| compound | case | method | remark | In–Se distance, CN(In) = 4 [Å] | In–Te distance, CN(In) = 4 [Å] | min. In-Te bond length (In CN 6) [Å] | longest In-Te distance for 6-coordinate In [Å] |
|---|---|---|---|---|---|---|---|
| monolayer α-In2Se3-type In2SeTe2 whose planes run Se, In, Te, In, Te from the bottom | polar start, lower cation fourfold and upper cation sixfold coordinated, relaxed | r²SCAN+rVV10 | not checked against measurements; rough, as the gap is nearly or fully closed; another form is lower than the polar one | 2.69 | 2.72 | 2.86 | 3.05 |